First-principles data

We ran HSE06 hybrid DFT on Mg on Hf's site next to W on Hf's site in monoclinic HfO2 [P21/c] and found that its spin magnetic moment in the 0 charge state is 0 μ_B, its spin magnetic moment in the -1 charge state is 1 μ_B, its spin magnetic moment in the -2 charge state is 2 μ_B and its spin magnetic moment in the -3 charge state is 3 μ_B. We ran HSE06 hybrid DFT on N on O's site next to Y on Al's site in alpha-Al2O3 [R-3c] and found that its spin magnetic moment in the +1 charge state is 0 μ_B, its spin magnetic moment in the 0 charge state is 1 μ_B and its spin magnetic moment in the -1 charge state is 0 μ_B.